DFT results

Q: What does PBE+D3(BJ) give for MgNaBO3 [C2/c, #15]?
A: The hole mass (harmonic mean over directions) is 1.606 m_e.

Q: What does r²SCAN give for Al3HgNi12 [P4/mmm, #123] (remark: doubtful: it includes the strain energy of another functional's geometry)?
A: The formation energy is -0.25 eV per atom.

Task: estimate the GGA-PBE result for Ga6PNAs3Sb [Cm] (-0.5% biaxial strain in the (010) plane).
Answer: density of states within about 0.4 eV of the Fermi level 0.087 states/eV per atom, energy relative to the unstrained cell 0.449 meV/atom and mean in-plane stress, positive in tension -0.705 GPa

Task: estimate the LDA result for NbBaO3 [P6_3/mmc, #194].
Answer: density of states within about 0.4 eV of the Fermi level 0.227 states/eV per atom

Task: estimate the GGA-PBEsol result for Pt2VSi3 [Pmc2_1, #26].
Answer: density of states within about 0.4 eV of the Fermi level 0.333 states/eV per atom

Q: What does AM05 give for an isolated sheet of GaInSeTe (+1.2% biaxial strain in its plane) (remark: doubtful)?
A: The ionization potential is 5.08 eV.

Q: What does GGA-PBEsol give for Fe [Fm-3m, #225]?
A: The density of states within about 0.2 eV of the Fermi level is 1.636 states/eV per atom, the mean Fermi velocity is 3.779 10⁵ m/s, the spin polarisation near the Fermi level is -8.25 %, the shear modulus (Hill average) is 192.0 GPa, the Young's modulus (Hill average) is 468.3 GPa and the elastic constant C11 is 439.0 GPa.
As measured, Fe (Im-3m) has a shear modulus of 80 GPa (99.9+% purity) and a Young's modulus of 211.4 GPa (293 K, soft).

Q: What does PET-OMAD-S (machine-learned potential) give for Hf3Ta2Nb2N7 [R3m]?
A: The lowest optical phonon at the zone centre (negative if imaginary) is 42.70 cm⁻¹.

Task: estimate the GGA-PBE result for SnTiS4 [Imma, #74] (+1% uniaxial strain along [100]).
Answer: longest distance from Ti to its first shell of neighbours 2.492 Å and mean transverse strain -0.213 %

Q: What does PBEsol0 give for LaLuAl2O6 [I-42m]?
A: The calculated smallest direct gap is 6.031 eV.

Task: estimate the PW91 result for TiZrH2 [Pmmm, #47] (+2% biaxial strain in the (010) plane).
Answer: density of states within about 0.2 eV of the Fermi level 0.621 states/eV per atom and mean Fermi velocity 2.667 10⁵ m/s

Q: What does GGA-PBE give for GeZr3O8 [C222, #21] (on the lattice of HfZr3O8)?
A: The lowest optical phonon at the zone centre (negative if imaginary) is 115.1 cm⁻¹.

Task: estimate the GLLB-SC result for GaAlN2 [P3m1].
Answer: calculated smallest direct gap 4.575 eV

Q: What does PET-OMat-S (machine-learned potential) give for RuBiO3 [P4mm, #99]?
A: The volume is 13.1 Å³ per atom.

Task: estimate the GGA-PBEsol result for TiHf3O8 [I-42m, #121].
Answer: hole mass (harmonic mean over directions) 1.540 m_e

Q: What does HSE06@PBE give for AlGa5N6 [Cm, #8]?
A: The calculated band gap is 3.38 eV.